Calculated properties

At the r2SCAN level, H_i defect in amorphous In-Ga-Zn oxide, cation ratio In:Ga:Zn = 1:3:6 (charge +1, H bonded to an O whose neighbours are Zn at 2.02 Å, Zn at 2.08 Å, In at 2.46 Å, next O at 1.76 Å from the H) (remark: a learned potential made the glass; this method's wavenumbers just missed their lab check) shows a harmonic O-H stretch wavenumber of 3265 cm-1, a O-H bond length of 0.989 Å and a Bader charge of H of 0.59 e. At the LC-ωPBE-D3(BJ)/SMD//B3LYP-D4 level, the SiH₃–OSiH₃ + OH⁻ reaction in water (Si–O cleavage, cluster model of HSQ) (3 extra explicit H2O, [etchant] = 1 M, associative pathway) (remark: this method missed its lab check; the change with temperature is unreliable; rough, as its top isn't a saddle) shows a log10 of the Eyring rate per bond in s⁻¹ (80 °C, 1 mol/L of etchant) of 5.9. According to HSE06 on r2SCAN+rVV10 geometries, a 3-layer stack of MoSi2N4 in AbBcBbA BcCaCcB CbBaBbC stacking (stacking notation starts at the bottom, capitals mark anions) (remark: not checked against measurements) has a calculated band gap of 2.24 eV. At the transition-state theory on r2SCAN+rVV10 level, Mo(CO)6 adsorbed on a full inhibitor layer of aniline (bound by aniline → C6H6N* + ½ H2; 2.0 per nm²) on bare W(110) (1.48 nm² cell, gas at 10 Pa) (remark: not checked against measurements; with estimated vibrations) shows a log10 of the equilibrium fractional coverage by the intact molecule, ignoring reactions (250 °C) of -9.2. According to RPBE//rev-vdW-DF2, the reaction MoOI2* → MoI2* + O* on Si-terminated hexagonal MoSi2(10-11) has an activation barrier from the adsorbed reactant of 0.70 eV. According to r2SCAN ΔSCF on r2SCAN+rVV10 geometries, a Si atom (bonded to H and 3 C) of intact adsorbed SiHMe3 on bare, unpassivated (0001) surface of the α polymorph of Al₂O₃ (coverage 0.73 × 10¹⁴ cm⁻²) (remark: its lab check passed, but had no case like this; at best metastable, as a reacted form is lower) has a core-level Si 2p3/2 binding energy (from the vacuum level of the adsorbate-free surface, calibrated to one measured line) of 106.33 eV. According to r2SCAN, Y-doped layered hexagonal Al₀.₇₅Sc₀.₂₅N (8.33% of cation sites, layers held flat) (in-plane lattice fixed to that of wurtzite (0001) at +2% biaxial strain, one Al₃₂Sc₁₂Y₄N₄₈ special quasirandom structure) (remark: the same calculation in HSE06 missed its lab check) has a calculated band gap (counting any defect levels) of 1.87 eV. According to DD-RSH-CAM, a Rh_Zn center in zincite (ZnO) has a distance from the Rh atom to its nearest neighbour, O (charge 0) of 2.11 Å and a displacement of the Rh atom from the lattice site (charge 0) of 0.01 Å. At the B2GP-PLYP-D3(BJ)//ωB97X-D3(BJ) level, the gas-phase dissociative electron attachment e⁻ + ZrCpBr3 → ZrCpBr2 + Br⁻ (remark: not checked against measurements) shows a thermochemical threshold energy at 0 K of 0.94 eV. At the ωB97M-V/SMD//B3LYP-D4 level, the aqueous cleavage of the As-O bond of As(OH)2-OAs(OH)2 (a cluster model of the native oxide of a III-V compound of As) by H2O2 (keeping its O-O bond) (3 further explicit waters, etchant at 1 mol/L, direct path with no adduct) (remark: this method missed its lab check) shows an electronic energy of the reactant complex relative to the separated reactants of -47.5 kJ/mol, an electronic energy of the transition state relative to the separated reactants (As-O forms, As-O breaks and H transfer) of 44.0 kJ/mol and an electronic energy of the product complex relative to the separated reactants of -29.8 kJ/mol. At the harmonic transition-state theory on rev-vdW-DF2 level, the reaction CF3C(O)2CHC(CF3)O* → hfac* + O* on Ru(0001) (hfac: hexafluoroacetylacetonate) (remark: this method missed its lab check on barriers) shows a log10 of the forward rate constant in s⁻¹ (200 °C) of 10.6, a log10 of the forward rate constant in s⁻¹ (300 °C) of 11.0, a log10 of the forward rate constant in s⁻¹ (400 °C) of 11.3 and a log10 of the backward rate constant in s⁻¹ (300 °C, per site at unit coverages) of 0.0. At the rev-vdW-DF2//r2SCAN+rVV10 level, the reaction O-H* + MoCl5 → O-MoCl4* + HCl at a full inhibitor layer of (dimethylamino)trimethylsilane (bound by SiMe3(NMe2) + H* → SiC3H9* + C2H7N; 2.5 per nm²), less one molecule per cell, on a-Si₂N₂O surface with 1.7 NH₂ nm⁻², 3.4 OH nm⁻² and 3.4 NH nm⁻² (A = 1.18 nm² per cell) (remark: not checked against measurements; an unconfirmed saddle; its edge-sharing tetrahedra may be unusually reactive; one patch of a glass that a learned potential made; the slab has a lower form) shows a transition-state energy (relative to the separated reactants) of 0.00 eV, an activation barrier (from the adsorbed state) of 0.61 eV and a shift of the transition-state energy by the inhibitor (inhibited less uninhibited surface, each at its best site) of 0.72 eV. According to scalar-relativistic CCSD(T), a single gas-phase pair of neutral B and Cs atoms (lowest-lying state found, measured from the free-atom dissociation limit) (remark: not checked against measurements; the basis may hold a barely bound electron too tightly) has an interaction energy (0.15 Å apart) of 9036.9 eV and an interaction energy (0.45 Å apart) of 822.3 eV. At the HSE06 on r2SCAN+rVV10 geometries level, a 180° domain wall on (100) in tetragonal PbTiO₃ containing a Pb vacancy (epitaxially strained to SrTiO₃ (a and b fixed), charge state q = -2, defect at fractional coordinates (0, 0, 0) of the non-polar parent cell, one defect per 65 Å² of wall) (remark: not checked against measurements; uncorrected for its images' field, which can attract the wall) shows a binding energy to the wall (positive if they attract) of 0.215 eV and a size of its energy difference between the two domains of 0.000 eV. According to LDA, polar orthorhombic (Pca21) HfO₂ with Ba on 3.12% of the cation sites and compensating vacancies on 1.56% of the O sites (zero pressure, one Hf₃₁BaO₆₃ SQS) (remark: not checked against measurements) has a mean optical permittivity of 5.14. According to r2SCAN+rVV10, a SrRuO₃/t-PbZr₀.₅Ti₀.₅O₃ (P4mm)/SrRuO₃ (001) junction with SrO-terminated electrodes at zero bias (short circuit) (17 cation planes thick, ending in (Zr,Ti)O2, ordered alloy, cubic perovskite SrRuO3 strained to fit the film, abrupt single-domain model) (remark: not checked against measurements; sensitive to spin; a band edge is near the Fermi level in r2SCAN+rVV10, so carriers may spill into the film) has an electric displacement field in the film's middle of 64.0 μC/cm². According to scalar-relativistic Hartree-Fock, a single gas-phase pair of neutral As and Pb atoms (b = 0 trajectory on the lowest electronic state found, as a function of relative translational energy) (remark: not checked against measurements) has a distance of closest approach (at 300 eV) of 0.947 Å, a distance of closest approach (at 1000 eV) of 0.701 Å and a distance of closest approach (at 3000 eV) of 0.512 Å. At the HSE06 level, Ga on Si's site next to Sn on Si's site in diamond cubic Si [Fd-3m] (charge 0, spin 1/2, about C3v symmetry) (remark: probably depends on the cell's size) shows a net spin on all the Ga atoms of 0.14 electrons, a net spin on all the Si atoms of 0.67 electrons and a net spin on all the Sn atoms of 0.19 electrons. At the r2SCAN level, an In atom (neighbours O at 2.06, 2.07, 2.13, 2.20 and 2.40 Å; nearest metal Ga at 3.14 Å; 5.38 Å from the defect) at an O vacancy holding one H (charge 0; as H on metal; the missing O was bonded to 1 In, 1 Ga and 2 Zn; nearest metals Ga at 1.9 Å, Zn at 2.0 Å, In at 2.2 Å, Zn at 2.7 Å and Ga at 3.5 Å) in underdense amorphous InGaZnO₄ of density 5.53 g/cm³ (remark: a learned potential made the glass; it may ionize in a larger cell; this form is never the stable one in HSE06) shows a net s spin on the atom (in its PAW sphere) of 0.006 electrons, a net p spin on the atom (in its PAW sphere) of 0.001 electrons and a net d spin on the atom (in its PAW sphere) of 0.000 electrons. According to PBE0-D3(BJ)//ωB97X-D3(BJ), the gas-phase dissociative ionization e⁻ + SnEt2Cl → SnEtCl⁺ + C2H5 + 2 e⁻ (remark: not checked against measurements) has a thermochemical threshold energy at 0 K of 9.24 eV. According to rev-vdW-DF2, the reaction SiCl2N(CH3)2* → N(CH3)2* + SiCl2* on Si-terminated NiSi2(111) (remark: not checked against measurements) has a reaction energy (each species adsorbed separately) of 0.14 eV. At the LDA level, tetragonal (P42/nmc) Hf₀.₅Zr₀.₅O₂ co-doped with 12.5 at.% Al and 6.25 at.% W (cation basis) (zero pressure, one Hf₁₃Zr₁₃Al₄W₂O₆₄ SQS) (remark: not checked against measurements; the tetragonal cell is distorted, and is tetragonal only on average) shows a mean optical permittivity of 5.24. According to transition-state theory on RPBE//r2SCAN+rVV10, the reaction SiH2Cl2(g) → SiH2Cl* + Cl* (dissociative adsorption) at the two atoms of one dimer (bare Ge and bare Ge) on Si(001)-(2×1) with all other surface sites capped by H (A = 2.36 nm² per surface cell) (remark: r2SCAN+rVV10 missed its lab check on barriers) has a log10 of the rate of crossing the barrier in s⁻¹ (from the gas at 1 Torr, per free site, 400 °C) of -3.2, a log10 of the rate of crossing the barrier in s⁻¹ (from the gas at 1 Torr, per free site, 600 °C) of -2.1, a log10 of the rate of crossing the barrier in s⁻¹ (from the gas at 1 Torr, per free site, 800 °C) of -1.4 and a log10 of the rate of crossing the barrier in s⁻¹ (from the gas at 1 Torr, per free site, 1000 °C) of -0.9. At the HSE06 on r2SCAN geometries level, an In atom (neighbours O at 2.08, 2.09, 2.12, 2.20 and 2.46 Å; nearest metal In at 3.26 Å; 3.09 Å from the defect) at interstitial H (charge +1; as a hydroxyl; nearest metals In at 2.9 Å, In at 2.9 Å, In at 2.9 Å, In at 3.1 Å and In at 3.1 Å) in amorphous-phase In₂O₃ (remark: such values missed their lab check, which had only other elements; a learned potential made the glass) shows a quadrupole coupling C_Q of ¹¹⁵In of 212 MHz and a field-gradient asymmetry η of 0.24.